First-principles data

ZnO (zinc monoxide), Cu_Zn-Na_Zn pair, charge -1, spin 1/2, about Cs symmetry, nucleus: Zn with 4 O at 1.95 to 1.98 Å, 3.25 Å from the atom with the most spin, mean of 2 alike | hybrid DFT (HSE06) (remark: the isotropic part lacks core polarization) | principal component of A(⁶⁷Zn) with the smallest absolute value: -1.13 MHz | zinc-67 hyperfine interaction along the principal axis of intermediate coupling strength: -1.40 MHz | zinc-67 hyperfine interaction along the principal axis of strongest coupling: -1.46 MHz